DFT results

1. hexagonal gallium nitride, titanium interstitial, charge +3, spin 1/2, about Cs symmetry, nucleus: Ga with 4 N at 1.94 to 2.00 Å, 3.64 Å from the atom with the most spin, mean of 2 alike: DD-PBE0 on HSE06 geometries (remark: the isotropic part lacks core polarization) ⁶⁹Ga isotropic hyperfine coupling 11.7 MHz, axial hyperfine coupling constant b of ⁶⁹Ga (with A∥ = a + 2b) 0.94 MHz
2. β-Ga2O3 in C2/m, Ni on Ga's site, charge -1, spin 1, on the Ga site with 6 O at a mean 2.00 Å, about Cs symmetry, nucleus: Ga with 6 O at 1.90 to 2.12 Å, 3.02 Å from the atom with the most spin, mean of 2 alike: PBEsol on HSE06 geometries (remark: the isotropic part lacks core polarization) ⁶⁹Ga isotropic hyperfine coupling -10.6 MHz, axial hyperfine coupling constant b of ⁶⁹Ga (with A∥ = a + 2b) 0.40 MHz